Computed values

Compound, Space group, Method, Result
KReO4, I41/a, HSE06 hybrid DFT, calculated min. direct gap 5.67 eV
Ag2ReI6, R-3, r²SCAN+rVV10, total magnetic moment per atom 0.0 μ_B/atom